DFT results

Crystal	Symmetry	System	Functional	Remark	Result
Al2CS	P3m1	-	PBE+D3(BJ)	doubtful	harmonic average of the effective mass of holes over crystal directions 0.535 m₀
β-trisilicon tetranitride	P63/m	+2.4% uniaxial strain along [1-100]	DFT-PBEsol	-	harmonic average of the effective mass of holes over crystal directions 1.004 m₀; E_strain 5.832 meV per atom; tension-positive uniaxial stress 7.470 GPa